DFT results

Ge2P2S6 (Pc) / r²SCAN+rVV10 / germanium phonon band centre: 122 cm⁻¹ / phosphorus phonon band centre: 407 cm⁻¹ / sulfur phonon band centre: 238 cm⁻¹
caesium hexafluoroiridate(IV) (P-3m1) / r2SCAN meta-GGA / cesium phonon band centre: 63 cm⁻¹ / iridium phonon band centre: 180 cm⁻¹ / fluorine phonon band centre: 273 cm⁻¹
BaAl₂Ti₂O₈ (P-3) / r2SCAN meta-GGA / barium phonon band centre: 81 cm⁻¹ / aluminum phonon band centre: 474 cm⁻¹ / titanium phonon band centre: 389 cm⁻¹ / oxygen phonon band centre: 443 cm⁻¹
L12 Ni3Sn (Pm-3m) / r2SCAN meta-GGA / nickel phonon band centre: 184 cm⁻¹ / tin phonon band centre: 157 cm⁻¹
Sr₃Lu₄O₉ (R3) / r2SCAN meta-GGA / strontium phonon band centre: 136 cm⁻¹ / lutetium phonon band centre: 144 cm⁻¹ / oxygen phonon band centre: 377 cm⁻¹
Ti₄CN₃ (Pm-3m) / r2SCAN meta-GGA / titanium phonon band centre: 268 cm⁻¹ / carbon phonon band centre: 615 cm⁻¹ / nitrogen phonon band centre: 529 cm⁻¹
CoGeRuO₆ (P-31c) / r²SCAN+U / cobalt phonon band centre: 191 cm⁻¹ / germanium phonon band centre: 245 cm⁻¹ / ruthenium phonon band centre: 261 cm⁻¹ / oxygen phonon band centre: 464 cm⁻¹
YAlSe₃ (Cmc2₁) / r²SCAN+rVV10 / yttrium phonon band centre: 144 cm⁻¹ / aluminum phonon band centre: 300 cm⁻¹ / selenium phonon band centre: 139 cm⁻¹
SrTi₂O₅ (Cmcm) / r2SCAN meta-GGA / strontium phonon band centre: 139 cm⁻¹ / titanium phonon band centre: 289 cm⁻¹ / oxygen phonon band centre: 421 cm⁻¹
HfPdAs (P-62m) / r2SCAN meta-GGA / hafnium phonon band centre: 97 cm⁻¹ / palladium phonon band centre: 117 cm⁻¹ / arsenic phonon band centre: 183 cm⁻¹
Zn₃BeO₄ (I-42m) / r2SCAN meta-GGA / zinc phonon band centre: 189 cm⁻¹ / beryllium phonon band centre: 625 cm⁻¹ / oxygen phonon band centre: 479 cm⁻¹
CaAgF₃ (Pnma) / r2SCAN meta-GGA / silver phonon band centre: 77 cm⁻¹ / calcium phonon band centre: 238 cm⁻¹ / fluorine phonon band centre: 228 cm⁻¹